## α-Al2O3(0001), initially bare, with O replaced by 2 Cl at 5.1 per nm², recoil ejection of AlCl from the surface, kick along the outward normal to the group fragment of 1 Al and 1 Cl as a whole with ligands that it shared with its neighbours, which has 2 Al-O, 2 Al-Cl and 1 Cl-Al bonds to the surface and whose Al lies 4.32 Å below the highest atom, 1.37 nm² cell at 0 K, one trajectory after a recoil of 9.972 eV, the departing fragment being the kicked atoms with any ligands that hung on them, less any that have broken away
r2SCAN molecular dynamics results
remark: may be off, as the trajectory didn't conserve energy well
μ of the departing fragment within its integration spheres at 9.49 fs: 0.00 μB
μ of the departing fragment within its integration spheres at 21.61 fs: 0.00 μB
μ of the departing fragment within its integration spheres at 35.12 fs: 0.00 μB
μ of the departing fragment within its integration spheres at 53.47 fs: 0.00 μB
μ of the departing fragment within its integration spheres at 87.62 fs: 0.00 μB
μ of the departing fragment within its integration spheres at 124.42 fs: 0.00 μB

## Si(001) 2x1 (rest of the surface covered with H), reaction Sb(CH3)3(g) → Sb(CH3)2* + CH3* (dissociative adsorption) at the two atoms of one dimer (bare Si and bare Si), lateral cell size 2.36 nm²
transition-state theory on HSE06-D3(BJ)//r2SCAN+rVV10 with a ωB97M-V cluster correction results
remark: r2SCAN+rVV10 missed its lab check on barriers
lg(r/s⁻¹) per vacant site for reaction from the gas phase at 600 °C and 1 Torr: 1.6
lg(r/s⁻¹) per vacant site for reaction from the gas phase at 800 °C and 1 Torr: 1.6
lg(r/s⁻¹) per vacant site for reaction from the gas phase at 1000 °C and 1 Torr: 1.7
log10 of the rate constant (s⁻¹) for reaction from the adsorbed state at 400 °C: 1.6
log10 of the rate constant (s⁻¹) for reaction from the adsorbed state at 600 °C: 4.1
log10 of the rate constant (s⁻¹) for reaction from the adsorbed state at 800 °C: 5.6

## hydroxylated bixbyite In2O3(111), with 3.4 bridging OH per nm², reaction O-SnI3* + H2O → O-SnI2(OH)* + HI (co-reactant's ligand exchange; following O-H* + SnI4 → O-SnI3* + HI; the grafted Sn is bonded to one O and one OH of the surface), 1.78 nm² cell
transition-state theory on rev-vdW-DF2//r2SCAN+rVV10 results
remark: r2SCAN+rVV10 missed its lab check on barriers; a higher saddle may lie on the way; a lower path may exist; the barrier may be largely the molecule's release from another site; the products lie above the transition state
log rate (base 10, s⁻¹ per free site) with the gas at 1 Torr as the initial state, at 200 °C: -2.8
log rate (base 10, s⁻¹ per free site) with the gas at 1 Torr as the initial state, at 300 °C: -1.9
log rate (base 10, s⁻¹ per free site) with the gas at 1 Torr as the initial state, at 400 °C: -1.2
log10 of the rate constant in s⁻¹ from the adsorbed state at 100 °C: -5.1
log10 of the rate constant in s⁻¹ from the adsorbed state at 200 °C: -1.2
log10 of the rate constant in s⁻¹ from the adsorbed state at 300 °C: 1.4

## the aqueous cleavage of the Y-O bond of YF2(H2O)-OY(OH)2(H2O) (a cluster model of Y2O3) by HCl, 3 further explicit waters, etchant at 1 mol/L, its parts already together, a path on which the metal first binds the new group
LC-ωPBE-D3(BJ)/SMD//B3LYP-D4 results
remark: this method missed its lab check; includes the metal's uptake of water; the metal may hold too few waters; forms with a further bridge, which can be much lower, were left out
relative Gibbs energy ΔG of the intermediate (bond uncleaved, incoming non-water group bound to the metal, 25 °C, separated reactants as zero): -144.3 kJ mol⁻¹
G_rel of the product complex (25 °C, reference: infinitely separated reactants): -106.7 kJ mol⁻¹

## monoclinic HfO2, substitutional Y impurity at the Hf site adjacent to a substitutional W impurity at the Hf site, charge -1, spin 1, about C1 symmetry, nucleus: Hf with 7 O at 2.00 to 2.29 Å, 3.4 Å from the atom with the most spin
hybrid DFT (HSE06) results
site spin magnetisation (Voronoi-cell integration): 0.011 electrons
d-orbital spin population in the atom's PAW sphere: 0.010 electrons

## 4H-SiC (space group P6_3mc), Au interstitial, 4H polytype, charge +2, spin 1/2, about Cs symmetry, nucleus: C with 3 Si at 1.82 to 1.83 Å and 1 Au at 2.04 Å, 3.63 Å from the atom with the most spin
hybrid DFT (HSE06) results
¹³C hyperfine tensor eigenvalue with the smallest absolute value: -5.22 MHz
middle principal component of the carbon-13 HFC tensor (ordered by magnitude): -5.65 MHz
principal ¹³C hyperfine coupling constant of largest magnitude: 22.0 MHz
core-polarization contribution to the ¹³C isotropic hyperfine coupling constant: -10.1 MHz

## adsorbed CHOH on Ir(111) (cyclopentadienyl precoverage 1.9 nm⁻²), lateral cell area: 1.61 nm²
rev-vdW-DF2 results
remark: this method missed its lab check on clean surfaces; the layer has a lower arrangement that the search missed; the clean surface's cell may differ in width
weakening of adsorption relative to the clean surface (positive if weaker): 0.15 eV

## Ga2S3 (monolayer, structure type α-In2Se3), at -4% biaxial strain, in a form with both metals fourfold, on the polar form's lattice
DFT (r2SCAN) results
remark: not checked against measurements
E − E_polar: 142.15 meV per 5-atom cell